compound, system, method, remark, quadrupole coupling C_Q of ⁶⁷Zn [MHz], field-gradient asymmetry η
a-InGaZnO₄ model prepared by cooling at 270 K/ps, "Zn atom (neighbours O at 1.85, 1.85 and 2.13 Å; nearest metal In at 3.23 Å; 1.99 Å from the defect) at an O vacancy (charge +2; the missing O was bonded to 2 In and 1 Zn; nearest metals Zn at 2.0 Å, In at 2.0 Å, In at 2.6 Å, Ga at 3.1 Å and Ga at 3.2 Å)", HSE06 on r²SCAN geometries, "such values missed their lab check; a learned potential made the glass; the sign means little, as η is near 1", -52.3, 0.86